Compound  Symmetry  Method  Result
Sc$_5$S$_6$  C2/m  r2SCAN  spectral width of the transparent region above the lowest plasmon frequency 0.74 eV; energy width of the hyperbolic regime 0.00 eV; chroma 31; CIE 1976 lightness (L*) 34; red–green coordinate a* 26; b* value -17
InV$_2$O$_5$  Cmcm  r2SCAN  spectral width of the transparent region above the lowest plasmon frequency 0.00 eV; energy width of the hyperbolic regime 0.41 eV; chroma 6; CIE 1976 lightness (L*) 44; red–green coordinate a* -2; b* value -6
Sc$_3$GeTe$_2$  Fddd  r2SCAN  spectral width of the transparent region above the lowest plasmon frequency 0.00 eV; energy width of the hyperbolic regime 0.00 eV; chroma 3; CIE 1976 lightness (L*) 68; red–green coordinate a* 0.00; b* value 3
LiNd$_2$S$_3$  Immm  r2SCAN  spectral width of the transparent region above the lowest plasmon frequency 1.56 eV; energy width of the hyperbolic regime 0.44 eV; chroma 11; CIE 1976 lightness (L*) 37; red–green coordinate a* 2; b* value -11
bilayer calcium ruthenate  Cmc2$_1$  r2SCAN  spectral width of the transparent region above the lowest plasmon frequency 0.82 eV; energy width of the hyperbolic regime 0.23 eV; chroma 10; CIE 1976 lightness (L*) 51; red–green coordinate a* -3; b* value -9
CsLa3Te4  P63/mmc  r2SCAN+rVV10  spectral width of the transparent region above the lowest plasmon frequency 0.04 eV; energy width of the hyperbolic regime 0.43 eV; chroma 8; CIE 1976 lightness (L*) 49; red–green coordinate a* 2; b* value -8
GaTa$_4$Te$_4$Se$_4$  F-43m  r2SCAN  spectral width of the transparent region above the lowest plasmon frequency 0.00 eV; energy width of the hyperbolic regime 0.00 eV; chroma 5; CIE 1976 lightness (L*) 63.4; red–green coordinate a* 5; b* value -1
PbY2O2  I4/mmm  r2SCAN+rVV10  spectral width of the transparent region above the lowest plasmon frequency 0.30 eV; energy width of the hyperbolic regime 1.99 eV; chroma 43; CIE 1976 lightness (L*) 72; red–green coordinate a* 23; b* value 37
yttrium hexaboride  Pm-3m  r2SCAN  spectral width of the transparent region above the lowest plasmon frequency 0.21 eV; energy width of the hyperbolic regime 0.00 eV; lowest principal plasma energy 5.87 eV; E$_p$,mid/E$_p$,max of the three principal plasma energies 1; light transmittance τ$_v$ of a layer of thickness 10 nm under daylight illumination 79 %; Q$_{LSP}$ (−ε′/ε″) at 800 nm 4.51
Ba$_4$LaO$_5$  I4  r2SCAN+rVV10  spectral width of the transparent region above the lowest plasmon frequency 2.58 eV; energy width of the hyperbolic regime 0.00 eV; chroma 18; CIE 1976 lightness (L*) 24; red–green coordinate a* -9; b* value -15
Er$_4$Sb$_3$Te  Pmmm  r2SCAN+D4  spectral width of the transparent region above the lowest plasmon frequency 0.00 eV; energy width of the hyperbolic regime 0.00 eV; chroma 4; CIE 1976 lightness (L*) 67; red–green coordinate a* -3; b* value -2
LiBa5Nb4O15  R-3m  r2SCAN  spectral width of the transparent region above the lowest plasmon frequency 0.08 eV; energy width of the hyperbolic regime 0.39 eV; chroma 6; CIE 1976 lightness (L*) 41; red–green coordinate a* -1; b* value -6